Computed values

formula & space group & case & functional & remark & net magnetic moment μ [μB per atom] & lab value \\
\hline
Fe2Sb & P4/nmm & - & GGA-PBEsol & - & 1.5 & - \\
Mn4NaO7Sb & Cmc21 & - & PBE+U & - & 0.0 & - \\
CrHgS4Sr2 & P4/mmm & - & GGA-PBE & - & 0.0 & - \\
BiNiO6V & Cc & - & r²SCAN+rVV10 & - & 0.2 & - \\
L12 MnPt3 & Pm-3m & - & PW91 & - & 1.1 & saturation moment per atom 1.03 μB (Cu3Au type, 77 K) \\
FeSi & Fm-3m & - & AM05 & not the ground state & 0.5 & FeSi (phase not stated): saturation moment per atom 0.1 μB (5 K, disordered alloy, per Fe atom, magnetisation measurements) \\
CaNiO4Tl & P212121 & - & r²SCAN & - & 0.0 & - \\
Ga2Pd2Sm & I4/mmm & -2% biaxial strain in the (110) plane & LDA & - & 1.2 & - \\
LaYCr2O6 & R3 & +2% uniaxial strain along [0001], other dimensions held & GGA-PBEsol & - & 0.0 & - \\
CoFe2Mn & P2/m & - & GGA-PBE & - & 2.0 & - \\
Hf2NbO8Ti & P2 & - & r²SCAN & - & 0.1 & - \\
Co4Cr3CuO12 & Im-3 & - & PBE+U & - & 0.3 & - \\
cubic Laves phase Co2Nb & - & +3% biaxial strain in the (001) plane, other dimensions held & GGA-PBE & - & 0.2 & - \\
Cr2O6Te & P42/mnm & +0.75% biaxial strain in the (001) plane & GGA-PBE & not the ground state & 0.7 & - \\
Cd3MnTe4 & Pmm2 & +4.5% biaxial strain in the (001) plane & GGA-PBE & - & 0.0 & - \\
BaN2Ni2O8 & R-3 & - & GGA-PBEsol & - & 0.0 & - \\